{"formula": "SnHgSeTe", "case": "sheet", "xc": "r2SCAN meta-GGA", "remark": "doubtful", "ionization energy [eV]": 4.73}
{"formula": "HfZrP2ICl", "case": "sheet", "xc": "DFT (PBEsol)", "ionization energy [eV]": 5.58}
{"formula": "Al2S2Se", "case": "free-standing 2D crystal", "xc": "DFT (PBE)", "ionization energy [eV]": 4.03}
{"formula": "Sb2SeTe2", "case": "free-standing 2D crystal, +3.6% biaxial strain in its plane", "xc": "DFT-LDA", "remark": "doubtful", "ionization energy [eV]": 5.36}